Simulation summary

When substitutional W on the Mo site (next to 5 Se and 1 Te) in Mo3NbSe7Te (space group P1, #1) (1 in every 6 substituted) is calculated with HSE06+D3(BJ) (remark: doubtful: it includes the strain energy of another functional's geometry), the substitutional energy is 0.39 eV. We ran r2SCAN meta-GGA on a neutral Pb vacancy defect (site 3 of 4) in Pb7SeTe6 (space group I4/mmm, #139) (relative to the pure elements, supercell of 28 atoms) and found that its E_f is 1.90 eV. When the (110) surface of VWSn (space group I4/mmm) (4.5 Å film) is calculated with PBEsol+DMFT, the maximum dynamically screened moment of a d shell in the paramagnetic state is 0.751 μ_B, the max. d-shell μ_inst is 2.014 μ_B and the mass enhancement m*/m is 1.433. When the (11-20) face of HfO6Pt2 (space group P-31m, #162) (d_slab = 10.4 Å) is calculated with DFT (PBEsol), the electron affinity is 6.13 eV.